Within r²SCAN, Li2NpSnSe4 (#10) is found to have a size of the spin moment per neptunium atom with spin-orbit interaction included of 2.96 μ_B.

La6SbAs2P3 (#12) was studied in r2SCAN+rVV10, where its DOS-weighted average of E − EF over occupied Sb 5p states equals -1.41 eV, its n(As 4s) per atom summed over filled states equals 1.6, its DOS-weighted average of E − EF over occupied As 4s states equals -9.55 eV, its n(As 4p) per atom summed over filled states equals 3.9, its DOS-weighted average of E − EF over occupied As 4p states equals -1.53 eV and its n(P 3p) per atom summed over filled states equals 4.0.

Within r2SCAN+rVV10, SrY6Te8 (#225) is found to have a color coordinate L* of 50, a redness (a*) of -9, a colour coordinate b* of -17 and a C*ab of 20.

Within r²SCAN, Tl3Cr2PaS6 (#12) is found to have a main component Vzz of the EFG tensor at Cr of -0.60 ×10²¹ V/m², a Cr quadrupolar asymmetry parameter ηQ of 0.39, a magnitude of the Cr quadrupole coupling constant of 2.17 MHz and a highest ν_NQR(Cr) of 1.11 MHz.

Within r²SCAN, SrAu3Zn2 (Cmcm) is found to have a N(EF) including spin-orbit coupling of 0.32 per eV per atom.

HfFe4B2 (#136) was studied in r²SCAN, where its interband contribution to ε2 at 3 eV equals 14 and its interband contribution to ε2 at 5 eV equals 8.1.

Sc2PdCuIn4 (#38) was studied in r²SCAN, where its unscreened Drude plasma energy equals 3.39 eV, its minimum unscreened plasma energy over polarizations equals 3.16 eV, its lowest bulk plasmon energy equals 12.46 eV, its Q_LSP (−ε′/ε″) at 633 nm equals 0.04, its absorptance averaged over the solar spectrum in the opaque limit equals 44 % and its luminous transmittance of a 10 nm thick film equals 25 %.

Ba3Bi2MnO9 (#164) was studied in r2SCAN+U, where its elastic shear modulus equals 73.8 GPa, its Young's modulus E equals 186 GPa, its Poisson's ratio (μ) equals 0.26, its density equals 7.67 g/cm3, its bulk modulus B equals 129 GPa and its universal anisotropy equals 0.00.